r²SCAN+D4 gives RbC8 (P6/mmm) (remark: doubtful: it includes the strain energy of another functional's geometry) a formation energy of -0.1 eV per atom. In experiments on RbC8 (Fddd), the formation enthalpy is -11.6 kcal/mol, or -0.0559 eV/atom (298 K).
DFT (PBE) predicts that InGaAlAs3 (P3m1) has a formation energy of -0.3 eV per atom.
LAK gives Zr5C2P3 (R-3m) (remark: doubtful: it includes the strain energy of another functional's geometry) a formation energy of -1.2 eV per atom.
rev-vdW-DF2 predicts that Pb4S2SeTe (Pm) has a formation energy of -0.5 eV per atom.
SevenNet-l3i5 (machine-learned potential) predicts that LuTaO4 (Pmn21) has a formation energy of -3.2 eV per atom.
r2SCAN meta-GGA predicts that Hf2TiCN2 (P-3m1) has a formation energy of -1.7 eV per atom.
DFT (PBEsol) gives CaPbZrTiO6 (Aem2) a formation energy of -2.9 eV per atom.
MACE-MPA-0 (machine-learned potential) predicts that HfSTe (P6_3mc) (remark: doubtful: it includes the strain energy of another functional's geometry) has a formation energy of -1.0 eV per atom.
SevenNet-l3i5 (machine-learned potential) gives TaReS2Se2 (P3m1) (remark: doubtful: it includes the strain energy of another functional's geometry) a formation energy of -0.6 eV per atom.
r2SCAN meta-GGA predicts that Mg3CdZn2Te6 (P3m1) (remark: doubtful: it includes the strain energy of another functional's geometry) has a formation energy of -0.8 eV per atom.
revPBE gives Sn2BiNbO6 (Pmm2) (remark: doubtful: it includes the strain energy of another functional's geometry) a formation energy of -1.5 eV per atom.
r2SCAN meta-GGA gives Cu2F3 (R-3c) (remark: doubtful: it includes the strain energy of another functional's geometry) a formation energy of -1.5 eV per atom.